DFT-PBEsol gives D024 TiPt3 (P63/mmc) (+2% biaxial strain in the (0001) plane) an energy relative to the unstrained cell of 16.13 meV/atom and a mean in-plane stress, positive in tension of 8.717 GPa. DFT (r2SCAN) predicts that NbAs (I4$_{1}$md, tetragonal) (under +0.75% shear between [100] and [001]) has a mean distance to the nearest neighbour of 2.622 Å, a shortest distance from As to its first shell of neighbours of 2.619 Å and a longest distance from As to its first shell of neighbours of 2.631 Å. DFT (r2SCAN) predicts that HfTiVTa2C5 (Pm) has a shortest distance from V to its first shell of neighbours of 2.040 Å and a longest distance from V to its first shell of neighbours of 2.278 Å. DFT-PBEsol predicts that Co$_{5}$W (P$\bar{6}$2m, hexagonal) has a volume of 10.9 Å³/atom.